## InGaZnO4 quenched into the amorphous state at 3 K ps⁻¹, O atom (bonded to 1 In, 2 Ga and 1 Zn; 2.81 Å from the defect) at an O vacancy (charge 0; the missing O was bonded to 3 In; nearest metals In at 1.9 Å, In at 2.0 Å, In at 2.1 Å, Zn at 2.9 Å and Ga at 3.4 Å)
r2SCAN results
remark: not checked against measurements; a learned potential made the glass; with the core hole its sign may differ
initial-state O 1s core-level shift (CLS) from the mean O binding energy in the defect-free film: 0.28 eV
initial-state O 1s core-level binding energy shift relative to the same atom in the defect-free structure: 0.20 eV

## atomic H adsorbed on fluorinated bixbyite In2O3(111), with 10.1 F per nm², coverage 0.56 per nm²
rev-vdW-DF2//r2SCAN+rVV10 results
remark: not checked against measurements; a self-trapped state could be lower; the gap nearly closes, so it's sensitive to the cell and method; one of several forms of this termination
adsorption energy, negative when adsorption is favourable: -3.49 eV
binding energy relative to ½ H2 (negative = more stable than ½ H2): -1.06 eV

## CH3C(O)CHCCH2 adsorbed on Si-terminated NiSi2(111)
detailed balance with unit sticking on r2SCAN+rVV10//rev-vdW-DF2 results
remark: the same calculation in rev-vdW-DF2 missed its lab check on binding energies
log10 k_des(200 °C) in s⁻¹: -13.0
log10 k_des(300 °C) in s⁻¹: -7.2
log10 k_des(400 °C) in s⁻¹: -3.2

## amorphous Al2O3 bearing 7.2 OH groups per square nanometer, C atom (in CH3O3S; bonded to 3 H and S) of reacted MeSO3H (split into CH3O3S (on Al) and H (on O)), coverage 0.90 per nm²
r2SCAN on r2SCAN+rVV10 geometries results
remark: one small patch, and a learned potential made the glass; the surface is metastable, as it has a lower form; other products may be lower
Bader effective charge of carbon in the ground state: -0.15 e
QTAIM charge of C in the presence of the core hole, including the hole's charge: -1.17 e
Bader electron gain ΔN of the adsorbate in response to core ionization (overestimates the transferred charge): 0.08

## a-Si3N4 with an areal density of 4.3 per nm² for NH2 and 4.3 per nm² for NH, reaction [C5H7O2]* + Mo(cht)(CO)3 → [C5H7O2]Mo(cht)(CO)2* + CO (Mo(cht)(CO)3 = tricarbonyl(cycloheptatriene)molybdenum) at a full inhibitor layer of acetylacetone (enol) (bound by Hacac + NH2* → C5H7O2* + NH3; 3.4 per nm²), less one molecule per cell,, 1.16 nm² cell, gas at 10 Pa
transition-state theory on rev-vdW-DF2//r2SCAN+rVV10 results
remark: not checked against measurements; an unconfirmed saddle; its edge-sharing tetrahedra may be unusually reactive; one patch of a glass that a learned potential made; the slab has a lower form; with estimated vibrations
Arrhenius activation energy for reaction from the adsorbed state (250 °C): 1.49 eV
log k (base 10, k in s⁻¹) for the surface reaction from the adsorbed state at 250 °C: -1.0
log10 of the reverse rate constant in s⁻¹ at 250 °C: 8.5
decadic logarithm of the reaction probability per incident molecule at 250 °C: -13.4

## amorphous In-Ga-Zn oxide (In:Ga:Zn = 2:1:3), Ga atom (bonded to 4 O at 1.83 to 1.88 Å), defect-free, quenched sample 1
HSE06 on r2SCAN geometries results
remark: such values missed their lab check; a learned potential made the glass
⁷¹Ga C_Q: -20.4 MHz

## planar-constrained hexagonal h-GaN with 8.33% of the cations replaced by La, clamped to the wurtzite phase's (0001) plane at +1% biaxial strain, one quasi-random Ga44La4N48 cell
r2SCAN+rVV10 results
unit-cell volume per cation site: 24.04 Å³
ratio of lattice constants c/a: 1.572
σin-plane, mean (+ tensile, − compressive): -9.4 GPa

## short-circuited metal-ferroelectric-metal capacitor of P4mm PbTiO3(001) with SrO-terminated SrRuO3(001) as the metal, 17 cation planes thick, ending in TiO2, cubic perovskite SrRuO3 strained to fit the film, abrupt single-domain model, with Al in place of all the outermost cations at its top interface, polarized toward the top interface
RPBE on r2SCAN+rVV10 geometries results
remark: not checked against measurements; carriers spilled into the film in r2SCAN+rVV10, so barriers and fields reflect a pinned band edge, not the interface
out-of-plane E-field in the film (negative if depolarizing): -2.9 MV/cm

## F adsorbed on clean diamond C(100)-2×1 with unbuckled dimers, 23.7 atoms/nm², removal of one surface atom as CF3(g), 1.01 nm² cell
RPBE//r2SCAN+rVV10 results
remark: not checked against measurements; a rebuilt layer, which a real surface needn't reach; an upper bound; r2SCAN+rVV10's magnetism here may be an artefact
lowest removal energy found among the sites, with any ligands supplied by the surface: 2.76 eV

## Ru(0001) (clean surface), inhibitor layer of aniline (bound by aniline → C6H6N* + ½ H2), 1.57 nm² cell
RPBE//r2SCAN+rVV10 results
remark: r2SCAN+rVV10 missed its lab check on layers' densities and losses
areal density at saturation (limit: no sites left, or further molecules bound more than 2.0 eV less strongly than the first): 2.5 molecules per nm²

## the aqueous cleavage of the Si-N bond of Si(NH2)3-N(SiH3)2 (a cluster model of silicon nitride) by H2O2 (keeping its O-O bond), 3 further explicit waters, etchant at 1 mol/L
ωB97M-V/C-PCM//B3LYP-D4 results
remark: this method missed its lab check
Gibbs free energy of association of the separated reactants into the reactant complex at 25 °C: 17.9 kJ mol⁻¹
relative free energy of the product complex (PC) at 25 °C, with the sum of the isolated reactants set to zero: -10.6 kJ mol⁻¹

## an isolated pair of neutral Sr and Ba atoms, lowest electronic state found, head-on collision, by centre-of-mass energy
scalar-relativistic MP2 results
remark: not checked against measurements
classical turning point at 3000 eV: 0.4999 Å

## α-cristobalite SiO2(101) with 4.9 ≡Si-OH per nm² (one OH per surface Si bearing it), etch step (*CH2)(*O)2SiF + H(g) → (*O)2SiF• + *CH3 (H• breaking the Si-C back bond, from the C side; CH2 in place of one of the site's O neighbours), 1.63 nm² cell
RPBE//r2SCAN+rVV10 results
remark: r2SCAN+rVV10 missed its lab check on barriers; semilocal DFT tends to lower or remove radicals' barriers
energy barrier from the adsorbed state: 1.18 eV
transition state energy with respect to the separated reactants: 1.28 eV
overall activation energy, taken as the largest climb from any state to a later one: 1.28 eV

## N_O defect in a-In-Zn-O (In/Zn = 1/1), at an O site originally bonded to Zn at 1.92 Å, Zn at 1.96 Å, Zn at 2.04 Å, In at 2.21 Å, Fermi level at the conduction band minimum, against ½N2 and ½O2
HSE06 results
remark: a learned potential made the glass; not checked against measurements, and a related check on crystals missed; a single hole may be bound too weakly; one site in one model
formation energy in charge state 0: 4.71 eV

## dicobalt hexacarbonyl tert-butylacetylene adsorbed on TiN(111), with a full layer of O in the places of the next N, and H on one O in three, coverage 0.62 per nm², intact
r2SCAN+rVV10 results
remark: an idealized termination
deformation energy of the substrate: 0.02 eV
adsorbate preparation energy: 0.09 eV
interaction energy of the deformed adsorbate and surface: -1.24 eV
nonlocal correlation contribution to the adsorption energy (dispersion): -0.77 eV

## CsCl-type ScCu
r2SCAN results
remark: not checked against measurements
e-ph coupling constant: 0.476
transport EPC constant λtr: 0.625
logarithmically averaged phonon energy ħω_log: 11.3 meV

## Ca-Ga compound CaGa [No. 63], r2SCAN structure, axes a < c < b
LAK results
remark: the lattice has imaginary phonons at 295 K in one or more functionals
G/A (ballistic) across (111): 0.480 ×10¹⁵ S/m²

## CO adsorbed on the Si-terminated C54-TiSi2(111) surface precovered with 13.2 Si atoms/nm², 1.36 nm² cell
rev-vdW-DF2 results
remark: the surface itself rearranges; the search may have missed a lower arrangement of the layer
d_min(C–Si), adsorbate C to surface Si: 1.92 Å
d_min(O–Si), adsorbate O to surface Si: 1.71 Å
C–O bond length in the adsorbate: 1.38 Å

## Cu(111) (clean surface), reaction [C6H6N]* + CoCp2 → C5H5* + [C6H6N]Co(C5H5) (CoCp2 = bis(cyclopentadienyl)cobalt) at a full inhibitor layer of aniline (bound by aniline → C6H6N* + ½ H2; 5.4 per nm²), less one molecule per cell,, 1.48 nm² cell, gas at 10 Pa
transition-state theory on r2SCAN+rVV10 results
remark: not checked against measurements; a lower path may exist; an inhibitor lifts off the surface, over an unknown barrier; from a constrained structure, not a true saddle; the final products' energy is unknown; with estimated vibrations
log10 of the net rate per site in s⁻¹ at 150 °C, ignoring competing reactions: -35.1
log10 of the net rate per site in s⁻¹ at 250 °C, ignoring competing reactions: -28.7
log10 of the net rate per site in s⁻¹ at 350 °C, ignoring competing reactions: -24.3

## amorphous HfO2 surface bearing 6.7 OH groups per nm², reaction O-H* + Hf(NEtMe)4 → O-Hf(NEtMe)3* + HNEtMe (Hf(NEtMe)4 = tetrakis(ethylmethylamido)hafnium) at a full inhibitor layer of (dimethylamino)trimethylsilane (bound by SiMe3(NMe2) + H* → SiC3H9* + C2H7N; 2.5 per nm²), 1.19 nm² cell
r2SCAN+rVV10 results
remark: not checked against measurements; a surface atom is drawn up, over an unknown barrier; from a constrained structure, not a true saddle; one patch of a glass that a learned potential made; the top may be a constrained point on the way into the layer
ETS relative to the separated reactants: 0.68 eV
reaction barrier from the adsorbed state: 1.65 eV
ETS(inhibited) − ETS(uninhibited), each at its best site: 2.83 eV

## SiH4 adsorption on OH- and H-covered Si(100)-2×1, one OH and one H per dimer, all OH on the same side of the row, coverage 0.85 per nm², intact
RPBE-D3//r2SCAN+rVV10 results
remark: not checked against measurements
adsorption energy, negative when adsorption is favourable: -0.22 eV

## vapor-phase oxidative addition (OA) step RhCl(PF3)2 + CH4 → RhH(CH3)Cl(PF3)2
PW6B95-D3(BJ)//ωB97X-D3(BJ) results
remark: the same calculation in ωB97M-V missed its lab check on activation energies; part of the path wasn't followed, so the barrier may be higher
ΔH‡(298 K) relative to separated reactants on the singlet surface: 64.0 kJ mol⁻¹

## 2H-AlN, chlorine replacing nitrogen (ClN), charge 0, atom: Al with 4 N at 1.89 to 2.06 Å, 1 Cl at 2.12 Å and 3 Al at 2.58 Å, 2.1 Å from the defect
PBEsol ΔSCF on r2SCAN geometries results
remark: such values missed their lab check, which had only other elements
Al 2p XPS chemical shift relative to the defect-free host: 0.02 eV

## HBr/MgO(100) (11.4 molecules nm⁻² adsorbed on the clean surface), removal of one surface atom as MgBr2(g), 1.41 nm² cell
r2SCAN+rVV10 results
remark: not checked against measurements; a rebuilt layer, which a real surface needn't reach; an upper bound
lowest removal energy found among the sites, with any ligands supplied by the surface: 3.05 eV

## fluorinated wurtzite ZnO(10-10), with 11.9 F per nm², ligand transfer F* + BBr3 → Br* + BFBr2, which hands Br to a top Zn atom (originally bonded to 4 F and 1 O), 1.34 nm² cell
HSE06-D3(BJ)//r2SCAN+rVV10 results
remark: not checked against measurements; the surface is metastable, as it has a lower form
pre-reaction adsorption energy, negative for a bound state: -1.30 eV
E_rxn, isolated reactants to isolated products: -1.47 eV
reaction energy from the separated reactants to the adsorbed products, before desorption: -2.51 eV
desorption energy of the volatile product: 1.05 eV

## a free-standing (011) film of 12 cation layers cut from polar orthorhombic (Pca21) Hf0.5Zr0.5O2, polar axis c, Hf and Zr in alternate planes, with 1 × (OH⁻ added on the positive face and H⁺ added on the negative face) per 37 Å² cell
r2SCAN+rVV10 results
remark: not checked against measurements
average Bader charge per cation in cation layer 1 from the P+ surface: 2.62 e
average Bader charge per cation in cation layer 2 from the P+ surface: 2.65 e
average Bader charge per cation in cation layer 3 from the P+ surface: 2.66 e
average Bader charge per cation in cation layer 4 from the P+ surface: 2.67 e
average Bader charge per cation in cation layer 5 from the P+ surface: 2.67 e
average Bader charge per cation in cation layer 6 from the P+ surface: 2.67 e

## gas-phase ligand exchange Rh(acac)(cod) + Al(CH3)3 → Rh(CH3)(cod) + Al(acac)(CH3)2, acac: acetylacetonate, cod: 1,5-cyclooctadiene
ωB97X-D3(BJ) results
entropy of reaction at 298 K and 1 bar: 9.8 J/(mol K)
zero-point energy correction to the reaction enthalpy: 0.4 kJ mol⁻¹

## amorphous In-Ga-Zn oxide (In:Ga:Zn = 1:1:2), Ga atom (bonded to 5 O at 1.90 to 2.04 Å), defect-free, quenched sample 4
r2SCAN with semicore states results
remark: such values missed their lab check; a learned potential made the glass
⁷¹Ga C_Q: -12.5 MHz

## antipolar Pbca phase of HfO2 with Sr substituted on 3.12% of the cation sites and 1.56% of the O sites vacant for charge compensation, clamped to the polar phase's (111) plane at -3% biaxial strain, in its own lowest orientation, one quasi-random Hf31SrO63 cell
PBEsol results
remark: not checked against measurements
ΔE relative to the polar Pca2_1 film: -29.0 meV per formula unit

## aqueous reaction CH3C(O)OOH + H16OSi10 (SMILES O[SiH]1[SiH]2[SiH2][SiH]3[SiH2][SiH]([SiH2]2)[SiH2][SiH]1[SiH2]3) → CH3COOH + H16O2Si10 (SMILES O[Si]1(O)[SiH]2[SiH2][SiH]3[SiH2][SiH]([SiH2]2)[SiH2][SiH]1[SiH2]3), undissociated molecules at 1 mol/L in pure water, no explicit solvent
ωB97M-V/C-PCM//B3LYP-D4 results
remark: checked against only a few measurements
free energy of reaction ΔGr (T = 25 °C): -431.5 kJ mol⁻¹

## interstitial nitrogen just below the rhodium (111) surface, 1.8 N atoms/nm², most stable site 2.15 to 4.3 Å deep
rev-vdW-DF2 results
N height above the topmost atoms of the clean surface: -3.21 Å
distance from the nitrogen atom to its nearest rhodium neighbor: 2.00 Å
Bader charge on N: -0.83 e

## gaseous GeF2Cl, name: chlorodifluorogermyl radical
ωB97M-V without VV10//ωB97X-D3(BJ) results
net dipole moment: 2.01 D